1. TbCoH4 (space group Cmcm): r²SCAN shifted to the HSE06 gap (remark: 4f levels left out) calculated onset–gap separation (E_onset − E_gap) 0.93 eV, direct-transition absorption onset at α = 10 × 10⁴ cm⁻¹ 2.58 eV, direct absorption coefficient at 589 nm 2.4 per μm, maximum theoretical PV efficiency for a 0.5-micrometer-thick absorber (direct absorption only) 10.5 %
2. InLaOSe2 (space group P4/nmm): r²SCAN shifted to the HSE06 gap calculated onset–gap separation (E_onset − E_gap) 0.28 eV, direct-transition absorption onset at α = 10 × 10⁴ cm⁻¹ 3.17 eV, direct absorption coefficient at 589 nm 2.1 per μm, maximum theoretical PV efficiency for a 0.5-micrometer-thick absorber (direct absorption only) 19.0 %
3. AuCsC2 (space group P4/mmm): r²SCAN shifted to the HSE06 gap calculated onset–gap separation (E_onset − E_gap) 0.00 eV, direct-transition absorption onset at α = 10 × 10⁴ cm⁻¹ 3.05 eV, direct absorption coefficient at 589 nm 0.00 per μm, maximum theoretical PV efficiency for a 0.5-micrometer-thick absorber (direct absorption only) 7.3 %
4. TiPuBaO6 (space group P-31c): r²SCAN shifted to the HSE06 gap calculated onset–gap separation (E_onset − E_gap) 0.04 eV, direct-transition absorption onset at α = 10 × 10⁴ cm⁻¹ 3.12 eV, direct absorption coefficient at 589 nm 0.00 per μm, maximum theoretical PV efficiency for a 0.5-micrometer-thick absorber (direct absorption only) 8.5 %
5. Na4Cr3NpS8 (space group R-3m): r²SCAN shifted to the HSE06 gap calculated onset–gap separation (E_onset − E_gap) 0.12 eV, direct-transition absorption onset at α = 10 × 10⁴ cm⁻¹ 1.34 eV, direct absorption coefficient at 589 nm 35 per μm, maximum theoretical PV efficiency for a 0.5-micrometer-thick absorber (direct absorption only) 28.9 %
6. RuTl2Br6 (space group C2/m): r²SCAN+rVV10 shifted to the HSE06 gap calculated onset–gap separation (E_onset − E_gap) 0.20 eV, direct-transition absorption onset at α = 10 × 10⁴ cm⁻¹ 2.20 eV, direct absorption coefficient at 589 nm 4.2 per μm, maximum theoretical PV efficiency for a 0.5-micrometer-thick absorber (direct absorption only) 22.9 %
7. C24H24MnN2O8 (space group P-1): r²SCAN+rVV10 shifted to the HSE06 gap calculated onset–gap separation (E_onset − E_gap) 0.09 eV, direct-transition absorption onset at α = 10 × 10⁴ cm⁻¹ 4.29 eV, direct absorption coefficient at 589 nm 0.00 per μm, maximum theoretical PV efficiency for a 0.5-micrometer-thick absorber (direct absorption only) 3.9 %
8. FeBa2Se3 (space group Pnma): r²SCAN+rVV10 shifted to the HSE06 gap calculated onset–gap separation (E_onset − E_gap) 0.00 eV, direct-transition absorption onset at α = 10 × 10⁴ cm⁻¹ 2.53 eV, direct absorption coefficient at 589 nm 0.00 per μm, maximum theoretical PV efficiency for a 0.5-micrometer-thick absorber (direct absorption only) 11.2 %
9. PaTh9O20 (space group P-1): r²SCAN shifted to the HSE06 gap calculated onset–gap separation (E_onset − E_gap) 0.08 eV, direct-transition absorption onset at α = 10 × 10⁴ cm⁻¹ 7.05 eV, direct absorption coefficient at 589 nm 0.00 per μm, maximum theoretical PV efficiency for a 0.5-micrometer-thick absorber (direct absorption only) 11.3 %
10. CdPbO3 (space group R-3): r²SCAN shifted to the HSE06 gap calculated onset–gap separation (E_onset − E_gap) 0.60 eV, direct-transition absorption onset at α = 10 × 10⁴ cm⁻¹ 2.46 eV, direct absorption coefficient at 589 nm 6.1 per μm, maximum theoretical PV efficiency for a 0.5-micrometer-thick absorber (direct absorption only) 20.7 %
11. Bi4Al2Ba3 (space group C2/c): r²SCAN+rVV10 shifted to the HSE06 gap calculated onset–gap separation (E_onset − E_gap) 0.43 eV, direct-transition absorption onset at α = 10 × 10⁴ cm⁻¹ 1.61 eV, direct absorption coefficient at 589 nm 30 per μm, maximum theoretical PV efficiency for a 0.5-micrometer-thick absorber (direct absorption only) 21.0 %
12. SnGe3Se4 (space group Pm): r²SCAN+rVV10 shifted to the HSE06 gap calculated onset–gap separation (E_onset − E_gap) 0.38 eV, direct-transition absorption onset at α = 10 × 10⁴ cm⁻¹ 2.08 eV, direct absorption coefficient at 589 nm 12 per μm, maximum theoretical PV efficiency for a 0.5-micrometer-thick absorber (direct absorption only) 22.5 %
13. PbCdRb2 (space group Cmcm): r²SCAN shifted to the HSE06 gap+SOC calculated onset–gap separation (E_onset − E_gap) 0.29 eV, direct-transition absorption onset at α = 10 × 10⁴ cm⁻¹ 1.28 eV, direct absorption coefficient at 589 nm 68 per μm, maximum theoretical PV efficiency for a 0.5-micrometer-thick absorber (direct absorption only) 9.4 %
14. TiRbSeS2 (space group P-1): r²SCAN+rVV10 shifted to the HSE06 gap calculated onset–gap separation (E_onset − E_gap) 0.37 eV, direct-transition absorption onset at α = 10 × 10⁴ cm⁻¹ 2.28 eV, direct absorption coefficient at 589 nm 6.2 per μm, maximum theoretical PV efficiency for a 0.5-micrometer-thick absorber (direct absorption only) 22.0 %
15. ThMgRb2Se4 (space group P2/m): r²SCAN+rVV10 shifted to the HSE06 gap calculated onset–gap separation (E_onset − E_gap) 0.58 eV, direct-transition absorption onset at α = 10 × 10⁴ cm⁻¹ 3.58 eV, direct absorption coefficient at 589 nm 0.00 per μm, maximum theoretical PV efficiency for a 0.5-micrometer-thick absorber (direct absorption only) 3.0 %
16. BiPaTe4 (space group P2/m): r²SCAN+rVV10 shifted to the HSE06 gap calculated onset–gap separation (E_onset − E_gap) 0.23 eV, direct-transition absorption onset at α = 10 × 10⁴ cm⁻¹ 1.83 eV, direct absorption coefficient at 589 nm 27 per μm, maximum theoretical PV efficiency for a 0.5-micrometer-thick absorber (direct absorption only) 25.0 %
17. PuMg2N3 (space group Pnma): r²SCAN shifted to the HSE06 gap calculated onset–gap separation (E_onset − E_gap) 0.27 eV, direct-transition absorption onset at α = 10 × 10⁴ cm⁻¹ 2.63 eV, direct absorption coefficient at 589 nm 0.00 per μm, maximum theoretical PV efficiency for a 0.5-micrometer-thick absorber (direct absorption only) 10.4 %
18. AuAgO2 (space group Pmna): r²SCAN shifted to the HSE06 gap calculated onset–gap separation (E_onset − E_gap) 0.69 eV, direct-transition absorption onset at α = 10 × 10⁴ cm⁻¹ 2.39 eV, direct absorption coefficient at 589 nm 0.032 per μm, maximum theoretical PV efficiency for a 0.5-micrometer-thick absorber (direct absorption only) 12.0 %
19. MnY2Na3O6 (space group C2/m): r²SCAN+U shifted to the HSE06 gap calculated onset–gap separation (E_onset − E_gap) 1.45 eV, direct-transition absorption onset at α = 10 × 10⁴ cm⁻¹ 4.03 eV, direct absorption coefficient at 589 nm 0.00 per μm, maximum theoretical PV efficiency for a 0.5-micrometer-thick absorber (direct absorption only) 2.3 %
20. CeNaCsS3 (space group P21/m): r²SCAN+rVV10 shifted to the HSE06 gap calculated onset–gap separation (E_onset − E_gap) 0.24 eV, direct-transition absorption onset at α = 10 × 10⁴ cm⁻¹ 2.63 eV, direct absorption coefficient at 589 nm 0.00 per μm, maximum theoretical PV efficiency for a 0.5-micrometer-thick absorber (direct absorption only) 11.4 %
21. Cd2P3Cl (space group C2/c): r²SCAN shifted to the HSE06 gap calculated onset–gap separation (E_onset − E_gap) 0.63 eV, direct-transition absorption onset at α = 10 × 10⁴ cm⁻¹ 2.99 eV, direct absorption coefficient at 589 nm 0.00 per μm, maximum theoretical PV efficiency for a 0.5-micrometer-thick absorber (direct absorption only) 9.2 %
22. PuLa2Li3Se6 (space group C2/m): r²SCAN+rVV10 shifted to the HSE06 gap calculated onset–gap separation (E_onset − E_gap) 0.51 eV, direct-transition absorption onset at α = 10 × 10⁴ cm⁻¹ 3.66 eV, direct absorption coefficient at 589 nm 0.00 per μm, maximum theoretical PV efficiency for a 0.5-micrometer-thick absorber (direct absorption only) 7.7 %
23. PuCr2Ba3O9 (space group P-3m1): r²SCAN+U shifted to the HSE06 gap calculated onset–gap separation (E_onset − E_gap) 0.03 eV, direct-transition absorption onset at α = 10 × 10⁴ cm⁻¹ 2.48 eV, direct absorption coefficient at 589 nm 0.00 per μm, maximum theoretical PV efficiency for a 0.5-micrometer-thick absorber (direct absorption only) 16.1 %
24. Cs2HgH2Br6 (space group C2/m): r²SCAN+rVV10 shifted to the HSE06 gap calculated onset–gap separation (E_onset − E_gap) 0.83 eV, direct-transition absorption onset at α = 10 × 10⁴ cm⁻¹ 4.08 eV, direct absorption coefficient at 589 nm 0.00 per μm, maximum theoretical PV efficiency for a 0.5-micrometer-thick absorber (direct absorption only) 2.1 %
25. Mn3O4F2 (space group P21/c): r²SCAN+U shifted to the HSE06 gap calculated onset–gap separation (E_onset − E_gap) 0.14 eV, direct-transition absorption onset at α = 10 × 10⁴ cm⁻¹ 2.00 eV, direct absorption coefficient at 589 nm 29 per μm, maximum theoretical PV efficiency for a 0.5-micrometer-thick absorber (direct absorption only) 23.7 %
26. Rb2Sc2ZrTe6 (space group C2/m): r²SCAN shifted to the HSE06 gap+SOC calculated onset–gap separation (E_onset − E_gap) 0.50 eV, direct-transition absorption onset at α = 10 × 10⁴ cm⁻¹ 1.77 eV, direct absorption coefficient at 589 nm 23 per μm, maximum theoretical PV efficiency for a 0.5-micrometer-thick absorber (direct absorption only) 15.4 %
27. 2H-vanadium(IV) sulfide (space group P63/mmc): r²SCAN+rVV10 shifted to the HSE06 gap calculated onset–gap separation (E_onset − E_gap) 0.11 eV, direct-transition absorption onset at α = 10 × 10⁴ cm⁻¹ 0.72 eV, direct absorption coefficient at 589 nm 28 per μm, maximum theoretical PV efficiency for a 0.5-micrometer-thick absorber (direct absorption only) 17.5 %
28. YLiI4 (space group P2/m): r²SCAN shifted to the HSE06 gap+SOC calculated onset–gap separation (E_onset − E_gap) 1.03 eV, direct-transition absorption onset at α = 10 × 10⁴ cm⁻¹ 4.05 eV, direct absorption coefficient at 589 nm 0.00 per μm, maximum theoretical PV efficiency for a 0.5-micrometer-thick absorber (direct absorption only) 2.9 %
29. LuCrO4Cl (space group C2/m): r²SCAN shifted to the HSE06 gap calculated onset–gap separation (E_onset − E_gap) 0.54 eV, direct-transition absorption onset at α = 10 × 10⁴ cm⁻¹ 3.40 eV, direct absorption coefficient at 589 nm 0.00 per μm, maximum theoretical PV efficiency for a 0.5-micrometer-thick absorber (direct absorption only) 5.2 %
30. InAgGe2O6 (space group C2/c): r²SCAN shifted to the HSE06 gap calculated onset–gap separation (E_onset − E_gap) 0.90 eV, direct-transition absorption onset at α = 10 × 10⁴ cm⁻¹ 4.57 eV, direct absorption coefficient at 589 nm 0.19 per μm, maximum theoretical PV efficiency for a 0.5-micrometer-thick absorber (direct absorption only) 9.5 %
31. InLiTeSe (space group Cc): r²SCAN+rVV10 shifted to the HSE06 gap calculated onset–gap separation (E_onset − E_gap) 0.10 eV, direct-transition absorption onset at α = 10 × 10⁴ cm⁻¹ 2.96 eV, direct absorption coefficient at 589 nm 0.00 per μm, maximum theoretical PV efficiency for a 0.5-micrometer-thick absorber (direct absorption only) 14.6 %
32. Fe2GeI8 (space group C2/m): r²SCAN+U+rVV10 shifted to the HSE06 gap calculated onset–gap separation (E_onset − E_gap) 0.03 eV, direct-transition absorption onset at α = 10 × 10⁴ cm⁻¹ 2.02 eV, direct absorption coefficient at 589 nm 12 per μm, maximum theoretical PV efficiency for a 0.5-micrometer-thick absorber (direct absorption only) 27.4 %